Computed values

* InAg2BS4 (I-4, tetragonal), biaxially strained by +3% in the (001) plane, cell otherwise fixed: DFT-r2SCAN energy relative to the unstrained structure 16.62 meV per atom, ⟨σ∥⟩ (tension positive) 4.083 GPa
* InSb2Te (P-1, triclinic), biaxially strained by -1.5% in the (010) plane, cell otherwise fixed: DFT-PBEsol (remark: without LO-TO splitting) ω_max(Γ) 156 cm⁻¹
* W-Pt-Al compound W6PtAl (Pm-3, cubic): DFT-HSE06 bulk elastic modulus 304 GPa
* niobium selenide Nb3Se (Pm-3n, cubic): HSE12s+SOC computed energy band gap 0.00 eV
* BaP3 (C2/m): DFT-PBEsol average volume per atom 23.9 Å^3/atom
* Rh-Co compound Rh3Co (Pm-3m, cubic): PBEsol+DMFT maximum dynamically screened moment of a d shell in the paramagnetic state 0.910 μ_B, max. instantaneous d moment 1.718 μ_B, quasiparticle mass renormalization 1.647
* sodium barium mercury antimonide NaBaHgSb (F-43m, cubic): DFT-PBEsol hole effective mass mh* harmonically averaged over directions 1.394 m_0, shear modulus (VRH average) 12.33 GPa, modulus of elasticity (Hill average) 32.45 GPa, elastic modulus C11 49.43 GPa, elastic modulus C12 19.34 GPa
* ordered In0.2Ga0.6Al0.2N (R3m, rhombohedral): DFT-PBEsol (remark: doubtful) total (electronic + ionic) dielectric constant 11.2
* Fe2Sr2OSe2F2 (I4/mmm, tetragonal): DFT (LDA) computed energy band gap 0.00 eV
* PtAgCuAl (P42/mmc): SevenNet-0 (machine-learned potential) bulk elastic modulus 150 GPa
* ordered LiBeP0.5As0.5 (P-6m2, hexagonal): vdW-DF-cx average volume per atom 14.8 Å^3/atom
* Ba2ZnWO6 (Fm-3m), +1.2% biaxial strain in the (110) plane: DFT-r2SCAN energy relative to the unstrained structure 3.146 meV per atom, ⟨σ∥⟩ (tension positive) 3.067 GPa
* SnZnCu2S2TeSe (Cm, monoclinic): DFT-HSE06 average volume per atom 23.0 Å^3/atom
* Ru-Cu-Al compound Ru2CuAl3 (Cmmm, orthorhombic), external pressure of 7.5 GPa: DFT-r2SCAN lowest Γ-point phonon frequency excluding acoustic modes (imaginary reported as negative) 149.8 cm⁻¹
* Sn3SeS5 (R3, rhombohedral): r2SCAN+D3(BJ) me* 0.42 m_0
* CsLiPdH2 (I4mm): HISS computed lowest direct band-gap energy E_dir 1.292 eV